At the r²SCAN+rVV10 level, the etch step (*Si)2(*SiCl)Si• + Cl2(g) → (*Si)2(*SiCl)SiCl + Cl(g) (the dangling bond taking Cl from Cl2) on Cl-terminated Si(100)-(2×1) (one Cl per dimer atom) (lateral cell size: 1.18 nm²) (remark: not checked against measurements; a state is metallic, and so sensitive to the k-mesh; the by-product is still bonded) shows a desorption energy of the gaseous product of 1.06 eV.
According to DFT-PBEsol, Mg and Hf co-doped wurtzite AlN (16.7% and 16.7% of cation sites, respectively) ((0001) film biaxially strained by -1%, one Al32Mg8Hf8N48 SQS, P reversal in 48 f.u., lowest path found, path unconstrained) (remark: not checked against measurements) has a switching barrier of 68.5 meV per formula unit.
According to transition-state theory on r²SCAN+rVV10, the reaction B-O + CH3OH → B-OCH3 + H-O of one molecule with one B-O bond in Si28B6P4O75 model of BPSG with three B and two P for every 14 Si (single representative site, bond length 1.36 Å, bond angle 124° at the leaving O, nearest neighbors 3 O for the attacked B and 1 B and 1 Si for the leaving O) (remark: not checked against measurements; the glass is a bond-switching model; no tunnelling or back reaction) has a log10 of the prefactor in s⁻¹ (including the zero-point term, 900 °C) of 11.5.
According to ωB97M-V/C-PCM//B3LYP-D4, the cleavage of the Si–Si bond in the Si cluster model SiF3-SiH(SiH3)2 by aqueous F⁻ (plus 3 explicit H2O, etchant conc. 1 M, proceeding associatively) (remark: this method missed its lab check; in ωB97M-V/SMD it lies below a neighboring minimum, so is no barrier from that side) has a Gibbs energy of the fourth transition state relative to the separated reactants (2 H transfers, 25 °C) of 1.8 kJ/mol.
At the HSE06 on r²SCAN+rVV10 geometries level, In/Sb co-substituted rutile TiO2 (1 In and 1 Sb per 16 f.u., each replacing one Ti) (space group P1, fully optimized lattice, most stable atomic arrangement found) (remark: not checked against measurements; the rutile cell can't hold a distortion that may lower it) shows a calculated band gap of 3.41 eV.
According to rev-vdW-DF2, Al(N(CH3)2)3 adsorbed on Al-terminated RuAl(100) precovered with 6.2 CO per nm² (periodic surface cell of 1.61 square nanometres) (remark: an adsorbed state may be short-lived) has a longest Al-N bond length within the adsorbate of 1.85 Å, a longest C-N bond length within the adsorbate of 1.45 Å and a C-H bond length within the adsorbate of 1.16 Å.
According to PBEsol on rescaled r²SCAN geometries, the bound I–vacancy pair, with the vacancy on the Si site, in ruthenium monosilicide (#221) (I with 8 Ru and 6 Si neighbors) (remark: not checked against measurements; the small cell strains the interstitial, raising its energy) has a binding energy of interstitial I to the vacancy (positive if they attract, without zero-point energy) of 6.74 eV and a binding energy of interstitial I to the vacancy (positive if they attract, with zero-point energy from r2SCAN) of 6.74 eV.
At the PBEsol ΔSCF on r²SCAN+rVV10 geometries level, a C atom (in C9H21O3Ti; bonded to H, O and 2 C; one of 3 alike) of the adsorbed product of the step Ti(OiPr)4 → Ti(OiPr)3* + OiPr* on clean m-HfO2(-111) (θ = 0.76 nm⁻²) (remark: its lab check passed, but had no case like this; the product may have lower forms) shows a core-level C 1s binding energy (from the vacuum level of the adsorbate-free surface, calibrated to one measured line) of 291.77 eV.
According to r²SCAN on HSE06 geometries, Rh on Ga's site in InGaZnO4 (P2/m) (Ga and Zn ordered in rows, charge 0, spin 1, about Cs symmetry, nucleus: Ga with 5 O at 1.87 to 2.19 Å, 3.35 Å from the atom with the most spin, mean of 2 alike) has a quadrupole coupling eQVzz/h of ⁶⁹Ga of 11.0 MHz and a net spin on the atom (in its Voronoi cell) of 0.008 electrons.
According to B3LYP-D4/C-PCM, wet-chemical Si-H bond oxidation by aqueous H2O2 in a Si(SiH3)(SnH3)(OH)-H cluster representing SiGeSn (one-step oxidation, [etchant] = 1 M, 3 extra explicit H2O) (remark: this method missed its lab check; a lower path may exist) has a Gibbs energy rise at 25 °C (between the two points that set ωB97M-V's barrier) of 131.9 kJ/mol.
At the r²SCAN with semicore states level, a Zn atom (bonded to 4 O at 1.94 to 2.06 Å) in a-Ga-Zn-O (cation ratio Ga:Zn = 1:1) (pristine, quenched model 5) (remark: such values missed their lab check; a learned potential made the glass; the sign means little, as η is near 1) shows a quadrupole coupling C_Q of ⁶⁷Zn of -20.0 MHz.
At the RPBE on r²SCAN geometries level, Ir diffusion via vacancies in titanium carbide (#225) (Ti-site substitutional–vacancy pair, vacancy also on the Ti site) (remark: not checked against measurements) shows a solute-vacancy binding energy (positive if they attract) of 0.83 eV.
At the rev-vdW-DF2 level, the reaction Rh(acac)3* → Rh(acac)2* + acac* on Rh(111) precovered with 3.8 CO per nm² (1.57 nm² cell, acac: acetylacetonate) (remark: this method missed its lab check on clean surfaces' barriers; DFT didn't follow the whole path) shows an activation barrier from the adsorbed reactant of 1.22 eV.
At the r²SCAN+rVV10 level, initially bare Mo(100), after adsorbing 5.1 Br per nm² (0.79 nm² cell) (remark: r2SCAN+rVV10's magnetism here may be an artefact) shows a number of broken back bonds in the cell of 0.
According to rev-vdW-DF2//r²SCAN+rVV10, the reaction GaCl3(g) → GaCl2* + Cl* (dissociative adsorption; GaCl2 goes to the P atom and Cl to the In atom) at two top atoms that face each other across a trough (bare In and bare P) on clean InP(110) (1.47 nm² cell) (remark: not checked against measurements) has an adsorption energy before reaction (negative if bound) of -2.25 eV and a reaction energy (from the separated reactants to the product, at the best site found) of -0.87 eV.
According to ωB97M-V//ωB97X-D3(BJ), the gas-phase oxygen transfer RuCl2(CO)2 + N2O → RuOCl2(CO)2 + N2 (remark: this method missed its lab check on activation energies; a far lower saddle may exist) has an activation enthalpy at 298 K (from separated reactants, singlet path) of 90.9 kJ/mol.
At the LAK on r²SCAN geometries level, an O atom (bonded to 4 In; 2.50 Å from the defect) at interstitial H (charge -1; as H on metal; nearest metals In at 1.8 Å, In at 2.0 Å, In at 3.1 Å, In at 3.2 Å and In at 3.2 Å) in amorphous In2O3 (remark: such values missed their lab check; a learned potential made the glass; usually not the lowest form at this charge) shows a quadrupole coupling C_Q of ¹⁷O of -1.78 MHz.
At the PBEsol ΔSCF on r²SCAN+rVV10 geometries level, an Al atom (in C4H10AlO; bonded to O and C, and to 3 O of the surface) of the adsorbed product of the step O-H* + AlMe2(OiPr) → O-AlMe(OiPr)* + CH4 on chlorinated α-Al2O3(0001) surface holding 5.1 bridging OH and 5.1 terminal Cl per nm² (θ = 0.73 nm⁻²) (remark: its lab check passed, but had no case like this; its calibration, in a metal, may not carry over; the product may have lower forms) shows a core-level Al 2p3/2 binding energy (from the vacuum level of the adsorbate-free surface, calibrated to one measured line) of 80.90 eV.
At the HSE06 on r²SCAN geometries level, selenium on the arsenic sublattice at the Ga-core 90° Shockley partial dislocation in gallium arsenide (#216) (Burgers vector 1/6⟨112⟩, line along ⟨110⟩, glide plane (111), core structure: glide set, with the double-period reconstruction, one defect per 16.0 Å of line) (remark: the same calculation in r2SCAN missed its lab check in Si; includes the potential of a charged line, which depends on the cell) shows a binding energy to the dislocation (positive if they attract, Fermi level 0.45 eV above the valence band) of 0.57 eV and a binding energy to the dislocation (positive if they attract, Fermi level 1.19 eV above the valence band) of 0.57 eV.
At the LAK on r²SCAN geometries level, a Zn atom (bonded to 4 O; 3.29 Å from the defect) at an O vacancy holding one H (charge +1; as H on metal; the missing O was bonded to 2 Ga and 1 Zn; nearest metals Zn at 1.9 Å, Ga at 2.0 Å, Ga at 2.4 Å, Zn at 3.2 Å and Ga at 3.3 Å) in a-Ga-Zn-O (cation ratio Ga:Zn = 1:2) (remark: such values missed their lab check; a learned potential made the glass) shows a quadrupole coupling C_Q of ⁶⁷Zn of 21.2 MHz.
At the r²SCAN+rVV10//rev-vdW-DF2 level, the reaction H2O* + F* → HF* + OH* on Ru(0001) precovered with 11.8 F per nm² (1.02 nm² cell) (remark: the same calculation in rev-vdW-DF2 missed its lab check on clean surfaces' barriers; an adsorbed state may be short-lived) shows a reverse activation barrier from the separately adsorbed products of 0.71 eV.
According to DFT (r2SCAN), an O atom (bonded to 2 In and 1 Ga; 3.41 Å from the defect) at an O vacancy holding one H (charge -1; as H on metal; the missing O was bonded to 3 In and 1 Ga; nearest metals In at 2.1 Å, In at 2.2 Å, Ga at 2.5 Å, In at 2.7 Å and In at 3.6 Å) in a-In-Ga-O (cation ratio In:Ga = 3:1) (remark: such values missed their lab check; a learned potential made the glass; it may ionize in a larger cell; metals trap two of the electrons, and in HSE06 such forms are almost never as stable as charge +1) has a quadrupole coupling C_Q of ¹⁷O of 4.89 MHz and a field-gradient asymmetry η of 0.50.
At the DFT (r2SCAN) level, an O atom (bonded to 1 In, 2 Ga and 1 Zn; 2.70 Å from the defect) at an O vacancy holding two H (charge 0; as two H on metals; the missing O was bonded to 2 In, 1 Ga and 1 Zn; nearest metals Zn at 2.1 Å, In at 2.2 Å, Ga at 2.3 Å, In at 2.4 Å and In at 3.3 Å) in amorphous In-Ga-Zn-O (In:Ga:Zn = 1:2:1) (remark: such values missed their lab check; a learned potential made the glass) shows a quadrupole coupling C_Q of ¹⁷O of -2.74 MHz and a field-gradient asymmetry η of 0.07.
At the DFT (r2SCAN) level, dinickel silicide (#62) (structure type Co2Si, lattice parameters b < a < c, [100] tensile test under uniaxial stress conditions) shows a stiffness of the softest long-wavelength acoustic wave (at 6.2% tensile strain) of 12.4 GPa.
At the hybrid DFT (HSE06) level, a B–Cl defect pair (BC–ClC) in 4H-silicon carbide (4H polytype, charge -1, spin 1/2, on the hexagonal site of C and the quasi-cubic site of C, about C1 symmetry, nucleus: Si with 4 C at 1.89 to 1.90 Å and 1 Si at 2.64 Å, 2.64 Å from the atom with the most spin) (remark: the isotropic part lacks core polarization) shows an isotropic ²⁹Si hyperfine coupling a of -12.8 MHz and an axial ²⁹Si hyperfine coupling b (A∥ = a + 2b) of -1.39 MHz.
At the RPBE on rescaled r²SCAN geometries level, a single O atom inserted into amorphous Ti47N33O20 (highest transition state along the easiest infinite diffusion path in a single cell, Ti neighbor distances 2.02/2.02/2.28 Å, no ZPVE) (remark: not checked against measurements; a cell of the glass isn't fully settled; the settled glass's own saddles weren't calculated, which makes the barrier unsure; one hop may have a higher saddle; exchange with the host's own atoms wasn't searched, and may be easier; for H in metallic glasses such barriers are mostly above the measured ones; a learned potential made the glass) shows an activation energy of permeation (per atom, from triplet O2 gas) of -1.65 eV.
At the DD-PBE0 on HSE06 geometries level, a Ga–vacancy defect pair (GaGe–VO) in rutile germanium dioxide (spin-1/2 center with charge 0, near-Cs symmetry) (remark: this charge is never the stable one) shows a net spin on all the Ga atoms of 0.08 electrons, a net spin on all the Ge atoms of 0.49 electrons and a net spin on all the O atoms of 0.43 electrons.
According to harmonic transition-state theory on rev-vdW-DF2, SiH3Cl(ads) → SiH2Cl(ads) + H(ads) on TaSi2(10-12) (Si termination, F precoverage 15.7 nm⁻²) (periodic surface cell of 1.53 square nanometres) (remark: this method missed its lab check on clean surfaces' barriers; the layer has a lower arrangement that the search missed; the surface itself rearranges; counts from the reactant's rearranged layer; the top may be too high, as its layer is in a higher form than the reactant's; the search may have missed a lower arrangement of the layer; may include a further rebuilding of the surface; the saddle is mainly another motion than the bond's breaking) has a log10 of the reaction probability per collision from the gas (300 °C, if the layer doesn't block it) of -11.7.
According to rev-vdW-DF2//r²SCAN+rVV10, the reaction Al(CH3)3(g) + NH2* → NH(Al(CH3)2)* + CH4(g) (exchange with a surface group; the two bonds swap partners) at a surface Al atom on otherwise clean AlN(10-10) (a neighbouring N bears H, 1.23 nm² cell) (remark: not checked against measurements) has an adsorption energy before reaction (negative if bound) of -2.10 eV, a reaction energy (from the separated reactants to the separated products) of -2.42 eV, a reaction energy (from the separated reactants to the adsorbed products, before desorption) of -2.68 eV and a desorption energy of the gaseous product of 0.26 eV.
At the r²SCAN with semicore states level, an O atom (bonded to 3 In at 2.07 to 2.11 Å) in a-In-Ga-O (cation ratio In:Ga = 1:1) (pristine, quenched model 7) (remark: such values missed their lab check; a learned potential made the glass) shows a quadrupole coupling C_Q of ¹⁷O of 4.19 MHz.
At the ωB97M-V//ωB97X-D3(BJ) level, the gas-phase dissociation Ti(NMe2)(OH)2⁺ → Ti(OH)2 + NMe2⁺ (rearranged) (remark: not checked against measurements) shows a dissociation energy at 0 K of 2.58 eV.
At the RPBE on rescaled rev-vdW-DF2 geometries level, a layer of atomic F on the Si-terminated C49-TiSi2(021) surface (axes a < c < b, 4.9 F atoms/nm²) (remark: the same calculation in rev-vdW-DF2 missed its lab check on pure metals; the real surface would probably be partly covered by its own adatoms) shows a mean adsorption energy per F atom (F taken from gaseous HF minus ½ H2, negative if exothermic) of -1.04 eV.